Computed values

- InGaZnO₄:Se (R3m) at a doping concentration of 7.7×10²⁰ cm⁻³ (1.56% of O replaced), Ga and Zn in different layers, q = 0 dopant with periodic images, nearest neighbors 1 Ga and 3 Zn, r2SCAN lattice of the undoped host, site point group 3m, no SOC: r²SCAN (remark: not checked against measurements; another form is close in energy, and other methods may prefer it; the valence band edge is ill-defined) calculated Se p gap-level centroid, E − E_VBM 0.33 eV, calculated minimum energy of the Se p in-gap band above the VBM 0.19 eV, calculated upper edge of the Se-p gap band vs. VBM 0.44 eV, occupation of the in-gap Se p state 100 %, projected weight on Se of the Se p-orbital gap state 32 %